{"compound": "Ba3(PO4)2", "space_group": "R-3m", "system": "electrons", "method": "HSE06+SOC", "300 K Seebeck coefficient when doped to 1e+18 carriers per cubic centimeter [uV/K]": -619, "300 K Seebeck coefficient when doped to 1e+19 carriers per cubic centimeter [uV/K]": -421, "300 K Seebeck coefficient when doped to 1e+20 carriers per cubic centimeter [uV/K]": -225, "300 K Seebeck coefficient when doped to 1e+21 carriers per cubic centimeter [uV/K]": -70}
{"compound": "Sr2PtHfO6", "space_group": "C2/m, #12", "system": "electrons", "method": "HSE06+SOC", "300 K Seebeck coefficient when doped to 1e+18 carriers per cubic centimeter [uV/K]": -581, "300 K Seebeck coefficient when doped to 1e+19 carriers per cubic centimeter [uV/K]": -386, "300 K Seebeck coefficient when doped to 1e+20 carriers per cubic centimeter [uV/K]": -205, "300 K Seebeck coefficient when doped to 1e+21 carriers per cubic centimeter [uV/K]": -61}
{"compound": "In3AsTeSe2", "space_group": "Cm, #8", "method": "r2SCAN+rVV10 and r2SCAN", "highest thickness-shear piezoelectric coupling K² [%]": 1.7, "maximum effective transverse piezoelectric coefficient e_31,f [C/m2]": 0.18, "highest piezoelectric harvester figure of merit [GPa]": 0.32}
{"compound": "pseudocubic CdIn2Se4", "system": "T = 300 K", "method": "r2SCAN+rVV10", "frequency below which phonons contribute 50% of κ_L in 100 nm grains [1/cm]": 40, "frequency below which phonons contribute 90% of κ_L in 100 nm grains [1/cm]": 78}
{"compound": "GeP", "space_group": "R-3m", "method": "r2SCAN+rVV10", "remark": "may be too low, without LO-TO splitting", "high-frequency edge of the phonon DOS [1/cm]": 397}
{"compound": "Bi(SO3)F", "space_group": "P21/m", "method": "HSE06", "electronic contribution to the dielectric constant": 3.17, "refraction index": 1.78, "optical anisotropy Δn": 0.208, "R (below E_g)": 0.079, "high-frequency polarizability α_∞ [Å³ per formula unit]": 10.4}
{"compound": "Sr2Al2SiO7", "space_group": "P21", "method": "r2SCAN", "single-crystal elastic constant C44 [GPa]": 72.8, "single-crystal elastic constant C55 [GPa]": 47.7, "single-crystal elastic constant C66 [GPa]": 46.7, "single-crystal elastic constant C15 [GPa]": -0.5, "single-crystal elastic constant C25 [GPa]": -1.7, "single-crystal elastic constant C35 [GPa]": 1.5}
{"compound": "chalcopyrite Ga2AsP", "space_group": "I-42d, #122", "system": "As 3d5/2 core level", "method": "HSE06", "E_B measured from E_VBM [eV]": 39.93}
{"compound": "Y4Co3Ga16", "space_group": "P4/mmm", "method": "r2SCAN", "highest phonon energy ħω_max [meV]": 33}
{"compound": "NaVO2F2", "space_group": "P21", "system": "at 300 K", "method": "r2SCAN", "frequency below which phonons contribute 50% of κ_L in 100 nm grains [1/cm]": 107, "frequency below which phonons contribute 90% of κ_L in 100 nm grains [1/cm]": 703}
{"compound": "LiMg2Tl", "space_group": "Fm-3m, #225", "system": "holes", "method": "r2SCAN+SOC", "remark": "The undoped crystal's own electrons and holes change the coefficient by 10 μV/K or more up to 10²¹ per cm³ at 300 K, up to 10²¹ at 600 K and up to 10²¹ at 900 K, and the second set's often at heavier doping and lower temperature too. Those values, of which some even have their sign reversed, hang on the overlap, and on giving electrons and holes the same relaxation time. r2SCAN can close a real gap. HSE06 gives these bands no gap", "maximum S²σ/τ at 600 K [×10¹⁰ W/(m K² s)]": 0.0011}
{"compound": "HfSiS", "space_group": "P4/nmm, #129", "method": "r2SCAN", "√⟨u²⟩ per Cartesian component for Hf at 0 K [Å]": 0.028, "√⟨u²⟩ per Cartesian component for Si at 0 K [Å]": 0.045, "√⟨u²⟩ per Cartesian component for S at 0 K [Å]": 0.044}
{"compound": "BaMoOF4", "space_group": "Pbcm, #57", "method": "r2SCAN+U and HSE06", "frequency of the strongest IR mode [1/cm]": 651, "integrated IR intensity (strongest peak) [km/mol]": 724, "sum of IR intensities [km/mol]": 2673, "highest longitudinal-optic (LO) polar mode frequency [1/cm]": 701}
{"compound": "Y3AgO6", "space_group": "P-1", "method": "r2SCAN", "√⟨u²⟩ per Cartesian component for Ag at 0 K [Å]": 0.032, "√⟨u²⟩ per Cartesian component for Y at 0 K [Å]": 0.036, "√⟨u²⟩ per Cartesian component for O at 0 K [Å]": 0.055}
{"compound": "RbCdBr3", "space_group": "Pnma, #62", "method": "r2SCAN+rVV10 and r2SCAN", "frequency of the strongest IR mode [1/cm]": 109, "integrated IR intensity (strongest peak) [km/mol]": 100, "sum of IR intensities [km/mol]": 378, "highest longitudinal-optic (LO) polar mode frequency [1/cm]": 185}
{"compound": "BaCr2(P2O7)2", "space_group": "P-1, #2", "method": "r2SCAN+U", "rms displacement of Ba along the a axis at 298 K [Å]": 0.117, "root-mean-square displacement of barium atoms along b at 298 K [Å]": 0.084, "root mean square atomic displacement (Ba, ∥ c, 298 K) [Å]": 0.127, "rms displacement of Cr along the a axis at 298 K [Å]": 0.061, "root-mean-square displacement of chromium atoms along b at 298 K [Å]": 0.058, "root mean square atomic displacement (Cr, ∥ c, 298 K) [Å]": 0.065}